{"compound": "Sr4Ir4Ga2SiGe", "space_group": "I4mm, tetragonal", "system": "uniaxial [100] strain of +2.4%", "method": "PET-OMAD-S (machine-learned potential)", "strain-induced change in total energy [meV atom⁻¹]": 5.359, "longitudinal stress in uniaxial tension (+) or compression (−) [GPa]": 3.116}
{"compound": "MgCd3S3Se", "space_group": "Pmmm, orthorhombic", "method": "MACE-MPA-0 (machine-learned potential)", "volume [Å3/atom]": 20.9}
{"compound": "Pb4Mg2Se5Te", "space_group": "P-3m1", "method": "DFT (r2SCAN)", "theoretical electronic band gap [eV]": 0.68}
{"compound": "Nb5WC3N3", "space_group": "P3m1, trigonal", "method": "DFT (PBEsol)", "volume [Å3/atom]": 10.8}
{"compound": "Ti2CrIr2NiAl2", "space_group": "P-4m2, tetragonal", "method": "DFT (PBEsol)", "net magnetic moment μ [μB/atom]": 0.13}
{"compound": "ZrNiSi", "space_group": "P-62m, hexagonal", "system": "constrained to the ZrRuSi lattice", "method": "DFT (LDA)", "mean density of states in a window of roughly ±0.2 eV centred on E_F [states/eV per atom]": 0.491}
{"compound": "Sc5P4S", "space_group": "I4/mmm", "method": "HISS", "volume [Å3/atom]": 18.4}
{"compound": "CeIr3B", "space_group": "Pm-3m, cubic", "method": "DFT (LDA)", "net magnetic moment μ [μB/atom]": 0.00}
{"compound": "Ce2HfO6", "space_group": "P-3m1, trigonal", "system": "uniaxial [0001] strain of -1%", "method": "SevenNet-0+D3(BJ) (machine-learned potential)", "strain-induced change in total energy [meV atom⁻¹]": 0.666, "longitudinal stress in uniaxial tension (+) or compression (−) [GPa]": -1.722}
{"compound": "Pt2NiSi3", "space_group": "R3m, rhombohedral", "system": "-3% (11-20) biaxial strain, out-of-plane dimension fixed", "method": "PET-MAD-S 1.6 (machine-learned potential)", "strain-induced change in total energy [meV atom⁻¹]": 32.19, "average in-plane stress (tensile positive) [GPa]": -11.97}
{"compound": "ErCr2Ga2", "space_group": "I4/mmm", "method": "DFT (PBEsol)", "mean density of states in a window of roughly ±0.2 eV centred on E_F [states/eV per atom]": 1.954, "spin polarization near the Fermi level [%]": -66.97, "largest on-site spin moment [Bohr magnetons]": 2.554}
{"compound": "Ti9Zn3CN2", "space_group": "P-3m1", "method": "MACE-MPA-0 (machine-learned potential)", "volume [Å3/atom]": 13.8}